Task: estimate the hybrid DFT (HSE06) result for ordered Mg0.8Hg0.2O (space group I4/m).
Answer: computed bandgap 2.13 eV

Task: estimate the hybrid DFT (HSE06) result for BeZn3S4 (space group P-43m) (+1.6% uniaxial strain along [001]).
Answer: computed bandgap 3.97 eV

Q: What does r²SCAN0 give for LiHfPdGa (space group F-43m) (on the lattice of LiTiPdGa)?
A: The computed bandgap is 2.14 eV.

Q: What does HSE03 give for lithium cadmium gallium sulfide (LiCd2GaS4) (space group I-42m) (+1.5% (001) biaxial strain)?
A: The computed bandgap is 2.86 eV.